DFT results

Compound	Symmetry	System	Theory	Remark	Result
SrZn11	I41/amd	Au substituting for Zn (site 1 of 3), 1 in 22	r²SCAN+SOC	-	N(E) within ~0.4 eV of E_F 0.196 states/eV per atom
AlB2-type ZrB₂	-	Mg_Zr center, 1 in 8	HSE06 hybrid DFT	-	N(E) within ~0.4 eV of E_F 0.117 states/eV per atom
L21 Co₂MnGe	-	Ni_Mn center, 1 in 8	DFT-LDA	-	N(E) within ~0.4 eV of E_F 0.588 states/eV per atom; spin polarization around the Fermi energy 8.89 %; net spin magnetisation per cell 36.88 μ_B; maximum site-projected spin moment 2.896 μ_B
YAu2Si2	I4/mmm	In substituting for Si, 1 in 10	AM05	-	N(E) within ~0.4 eV of E_F 0.267 states/eV per atom
IrZr₆Te₂	P31m, no. 157	V_Te⁰ center, 27-atom cell	HSE06 hybrid DFT	-	N(E) within ~0.4 eV of E_F 0.637 states/eV per atom
Pt₂PdCr	P4/mmm, no. 123	-	r2SCAN meta-GGA	-	N(E) within ~0.4 eV of E_F 1.146 states/eV per atom; spin polarization around the Fermi energy 43.75 %; maximum site-projected spin moment 3.241 μ_B; orbital magnetic moment of the most magnetic element 0.065 μ_B; energy of mixing ΔE_mix (reference states: CrPt₃ and CrPd₃, both in space group Pm-3m) -12.08 meV/atom
Hf₂STe₃	Pm, no. 6	P_Te center (site 2 of 3), 1 in 12	rVV10	-	N(E) within ~0.4 eV of E_F 0.237 states/eV per atom
Rh₂Au₂Sr₃Ge₄	C2/m, no. 12	Ir_Rh center, 1 in 6	r²SCAN+SOC	-	N(E) within ~0.4 eV of E_F 0.416 states/eV per atom
Cu3AsS4	P-43m	-	DFT (PBEsol)	-	N(E) within ~0.4 eV of E_F 0.380 states/eV per atom
orthorhombic Al₆Mn	-	Fe_Mn center, 1 in 4	r2SCAN meta-GGA	-	N(E) within ~0.4 eV of E_F 0.289 states/eV per atom
CoPdGe	P-62m, no. 189	Mn_Co center, 1 in 9	DFT (PBEsol)	not the ground state	N(E) within ~0.4 eV of E_F 0.934 states/eV per atom; spin polarization around the Fermi energy -47.52 %; net spin magnetisation per cell 10.37 μ_B; maximum site-projected spin moment 3.751 μ_B
La₄PSe₂S	I4/mmm, no. 139	-	r2SCAN meta-GGA	-	N(E) within ~0.4 eV of E_F 0.492 states/eV per atom; shear modulus (VRH average) 42.02 GPa; E_VRH 106.5 GPa; elastic stiffness constant C11 185.3 GPa; elastic stiffness constant C12 22.84 GPa; elastic stiffness constant C13 23.06 GPa
beta-Ti3Au	Pm-3n	Pb substituting for Ti, 1 in 24	r2SCAN meta-GGA	-	N(E) within ~0.4 eV of E_F 1.008 states/eV per atom
W2Sb3	C2/m	-	r2SCAN meta-GGA	-	N(E) within ~0.4 eV of E_F 0.437 states/eV per atom
Mo₃Nb	P4/mmm, no. 123	V_Mo⁰ center (next to 8 Mo), 32-atom cell	MS-B86bl	-	N(E) within ~0.4 eV of E_F 0.674 states/eV per atom
Ag6InGa8	R-3	neutral In-on-Ga antisite (10-fold site), 30-atom cell	HSE06 hybrid DFT	doubtful	N(E) within ~0.4 eV of E_F 0.235 states/eV per atom
corundum-type V2O3	R-3c	Sb substituting for V, 1 in 16	DFT (PBEsol)	-	N(E) within ~0.4 eV of E_F 0.597 states/eV per atom; spin polarization around the Fermi energy 31.36 %; net spin magnetisation per cell 17.17 μ_B; maximum site-projected spin moment 1.134 μ_B
ZrSi₂	C2/c, no. 15	Mn_Zr center, 1 in 10	r2SCAN meta-GGA	-	N(E) within ~0.4 eV of E_F 0.226 states/eV per atom; spin polarization around the Fermi energy 6.14 %; net spin magnetisation per cell 3.99 μ_B; maximum site-projected spin moment 3.666 μ_B
BiZr₈	I4/mmm, no. 139	Biᵢ⁰ center, 27-atom cell	TASK	-	N(E) within ~0.4 eV of E_F 0.905 states/eV per atom
HfZr5In6	Immm	Sc substituting for Zr (site 3 of 3), 1 in 15	HISS	-	N(E) within ~0.4 eV of E_F 0.487 states/eV per atom
BaLa3In2	Pmc21	Sn substituting for In (10-fold site), 1 in 8	WC	-	N(E) within ~0.4 eV of E_F 1.117 states/eV per atom
SnIn₂Au₂Pd₃	R3m, no. 160	Pt_Pd center (next to 4 Au, 4 In and 3 Pd), 16.7% Pt	HSE12s	-	N(E) within ~0.4 eV of E_F 0.288 states/eV per atom
TiSnTaSe6	P3m1	P substituting for Se (site 6 of 6), 1 in 24	rVV10	-	N(E) within ~0.4 eV of E_F 0.399 states/eV per atom
Cr₅MgSe₈	F-43m, no. 216	-	r2SCAN meta-GGA	doubtful: the average over energy may be far from the value at the Fermi level itself, and can even change the other way	N(E) within ~0.4 eV of E_F 0.275 states/eV per atom
Al₆Fe	Cmcm, no. 63	Ga_Al center (site 2 of 3), 1 in 24	BEEF-vdW	-	N(E) within ~0.4 eV of E_F 0.342 states/eV per atom
Ti2VGe2	P4/mbm	neutral Ge-on-V antisite, 30-atom cell	r²SCAN+D3(BJ)-ATM+SOC	-	N(E) within ~0.4 eV of E_F 0.543 states/eV per atom
Ti2PtAl3	Cmmm	neutral Al vacancy (next to 4 Al, 4 Pt and 4 Ti), 36-atom cell	r2SCAN meta-GGA	-	N(E) within ~0.4 eV of E_F 0.608 states/eV per atom
GaCuZrGe	P4/nmm, no. 129	-	HSE06 hybrid DFT	-	N(E) within ~0.4 eV of E_F 0.393 states/eV per atom
AgMg₃Ba₂	R-3m, no. 166	Zr_Ba center, 1 in 8	r²SCAN+SOC	-	N(E) within ~0.4 eV of E_F 0.832 states/eV per atom
In₂Zn₃Ge₃N₈	Cmm2, no. 35	V_In⁰ center (site 2 of 2), 32-atom cell	r2SCAN meta-GGA	-	N(E) within ~0.4 eV of E_F 0.230 states/eV per atom
Ti₅TaO₁₂	C2/m, no. 12	-	GFN1-xTB (tight binding)	-	N(E) within ~0.4 eV of E_F 0.862 states/eV per atom
Rh₇Ru	Fm-3m, no. 225	-	HSE06 hybrid DFT	-	N(E) within ~0.4 eV of E_F 0.939 states/eV per atom